DFT results

Formula	Space group	Case	Theory	Remark	Result
Nb2Mo2O11	R-3m	sheet, 2 layers	HSE06+D3	-	calculated lowest direct bandgap 3.668 eV
Cu2InAlTe4	I-4	-	r²SCAN-L	-	conduction-band effective mass 0.10 m0
Au4Cu4In	I4/m	(100) surface, 4.0 Å film	HSE	doubtful	work function φ 4.76 eV
Sr3Ag2	R-3	Ba substituting for Sr (14-fold site), 5.56% Ba	GGA-PBEsol	-	mean density of states in a window of roughly ±0.4 eV centred on E_F 0.763 states/eV per atom
Ti₂Mo₃Si₄	P2₁/c, No. 14	substitutional As on the Si site (next to 4 Mo, 1 Si and 4 Ti), 1 in 16	r²SCAN+SOC	-	mean density of states in a window of roughly ±0.4 eV centred on E_F 0.668 states/eV per atom
CoAsS	P213	-	DFT-LDA	-	E_f -0.67 eV atom⁻¹
K₂HfH₆ (10-10) surface	P-62m, No. 189	10.9 Å film	WC	-	electron affinity (EA) 0.72 eV
Ga₃NPAs (010) surface	Imm2, No. 44	5.5 Å film	AM05	doubtful: it includes the strain energy of another functional's geometry	surface energy 0.80 J m⁻²